First-principles data

A sodium–vacancy defect pair (Na_Mg–V_O) in B1 magnesia (charge 0, spin 1/2, about C4v symmetry, nucleus: Mg with 5 O at 2.03 to 2.09 Å, with the most spin) was studied in PBEsol on HSE06 geometries (remark: the isotropic part lacks core polarization), where its isotropic hyperfine constant a(²⁵Mg) equals -17.3 MHz and its ²⁵Mg axial hyperfine parameter b (A∥ = a + 2b) equals -1.61 MHz.